Simulation summary

Task: estimate the PBE+D3(BJ) result for nickel dioxide (P63/mmc).
Answer: volume 10.9 Å3/atom

Task: estimate the LDA result for Sc3GaO6 (R3) (with the lattice vectors of In3GaO6).
Answer: hole effective mass (harmonic mean over directions) 1.162 m0

Q: What does PBEsol give for Ti4S7Se (R3m)?
A: The formation energy per atom is -1.32 eV per atom.

Q: What does PBEsol give for CdSiN2 (P3m1)?
A: The volume is 12.1 Å3/atom.

Task: estimate the optB88-vdW result for ferrous chloride (Pnn2).
Answer: formation energy per atom -0.99 eV per atom
In the lab, FeCl2 (R-3m) shows a formation enthalpy of -342 kJ/mol (298 K).

Task: estimate the GW (G₀W₀@PBE) result for zinc-blende copper(I) chloride (F-43m) (under uniaxial strain of -1% in the [001] direction).
Answer: calculated band gap 1.68 eV
When unstrained CuCl (sphalerite, F-43m) is measured, the band gap is 3.4 eV (4.2 K, direct).

Task: estimate the PBE result for NiTaC2 (Pnma).
Answer: unit-cell parameter a 7.961 Å, b 2.630 Å and c lattice constant 7.383 Å

Q: What does PBEsol give for high quartz (silica) (-2.4% biaxial strain parallel to (0001))?
A: The electron effective mass m* is 0.52 m0.
When SiO2 (amorphous) is measured, the electron mass is 0.5 m_e (film, tunnelling effective mass, thermally grown thin oxide, Fowler-Nordheim tunnelling).